DFT results

Task: estimate the r2SCAN result for cubic BN (F-43m) with a 3.12% C fraction on the B sublattice (2.7×10²¹ cm⁻³) (regular array of uncharged dopant atoms, r2SCAN-optimized cell of the undoped host, site point group 3m, spin-orbit effects omitted) (remark: not checked against measurements).
Answer: M_tot per dopant 1 μB, C magnetic moment 0.45 μB and spin moment on the atoms adjacent to C 0.12 μB

Q: What does r2SCAN give for cubic BN (F-43m) with a 6.25% Cd fraction on the B sublattice (5.3×10²¹ cm⁻³) (without spin-orbit coupling, periodic arrangement of neutral dopant atoms, undoped bulk r2SCAN cell dimensions) (remark: not checked against measurements; its carriers are neither clearly free nor bound)?
A: The M_tot per dopant is 0.98 μB, the Cd magnetic moment is 0.14 μB and the spin moment on the atoms adjacent to Cd is 0.46 μB.

Q: What does r2SCAN give for monoclinic β-Ga₂O₃ (C2/m) with 4.17% of the Ga atoms replaced by Ta (1.6×10²¹ cm⁻³) (charge-neutral periodic doping, site bonded to 6 oxygen atoms, cell fixed to the undoped r2SCAN lattice, dopant site symmetry m, no spin-orbit interaction) (remark: not checked against measurements)?
A: The M_tot per dopant is 1.02 μB, the Ta magnetic moment is 0.72 μB and the spin moment on the atoms adjacent to Ta is 0.00 μB.

Q: What does TASK on r2SCAN+rVV10 geometries give for MoTe₂ (2H polytype, P63/mmc) containing 5.4×10²⁰ I atoms per cm³ on 2.08% of its Te lattice sites (bulk layered material, ordered neutral dopants, lattice constants fixed at pristine r2SCAN+rVV10 values, SOC neglected) (remark: not checked against measurements)?
A: The M_tot per dopant is 0.82 μB, the I magnetic moment is 0.01 μB and the spin moment on the atoms adjacent to I is 0.89 μB.

Q: What does LAK on r2SCAN geometries give for 4H-SiC (P63mc) with Tl on 2.78% of the Si sites (1.3×10²¹ cm⁻³) (periodic array of neutral dopants, site beside 4 C (hexagonal), at the undoped r2SCAN lattice, site symmetry 3m, no spin-orbit coupling) (remark: not checked against measurements; another form is close in energy, and other methods may prefer it)?
A: The M_tot per dopant is 0.99 μB, the Tl magnetic moment is 0.09 μB and the spin moment on the atoms adjacent to Tl is 0.34 μB.

Q: What does HSE06 on r2SCAN geometries give for 4H-SiC (P63mc) with Mg on 1.56% of the Si sites (7.6×10²⁰ cm⁻³) (periodic array of neutral dopants, site beside 4 C (quasi-cubic), at the undoped r2SCAN lattice, site symmetry 3m, no spin-orbit coupling) (remark: not checked against measurements; another form is close in energy, and other methods may prefer it)?
A: The M_tot per dopant is 2 μB, the Mg magnetic moment is 0.05 μB and the spin moment on the atoms adjacent to Mg is 0.71 μB.

Task: estimate the LAK on r2SCAN geometries result for monoclinic β-Ga₂O₃ (C2/m) with 4.17% of the Ga atoms replaced by Pb (1.6×10²¹ cm⁻³) (charge-neutral periodic doping, site bonded to 6 oxygen atoms, cell fixed to the undoped r2SCAN lattice, dopant site symmetry m, no spin-orbit interaction) (remark: not checked against measurements; another form is close in energy, and other methods may prefer it).
Answer: M_tot per dopant 1 μB, Pb magnetic moment 0.37 μB and spin moment on the atoms adjacent to Pb 0.60 μB

Task: estimate the r2SCAN result for monoclinic β-Ga₂O₃ (C2/m) with 4.17% of the Ga atoms replaced by Mn (1.6×10²¹ cm⁻³) (charge-neutral periodic doping, site bonded to 6 oxygen atoms, cell fixed to the undoped r2SCAN lattice, dopant site symmetry m, no spin-orbit interaction) (remark: not checked against measurements; another form is close in energy, and other methods may prefer it).
Answer: M_tot per dopant 4 μB, Mn magnetic moment 3.70 μB and spin moment on the atoms adjacent to Mn 0.11 μB

Q: What does LAK on r2SCAN+rVV10 geometries give for MoSe₂ (2H polytype, P63/mmc) containing 6.7×10²⁰ F atoms per cm³ on 2.08% of its Se lattice sites (bulk van der Waals crystal, ordered neutral dopants, lattice fixed at undoped-host r2SCAN+rVV10 values, m (Cs) site, without spin-orbit coupling) (remark: not checked against measurements; another form is close in energy, and other methods may prefer it)?
A: The M_tot per dopant is 1 μB, the F magnetic moment is 0.04 μB and the spin moment on the atoms adjacent to F is 1.02 μB.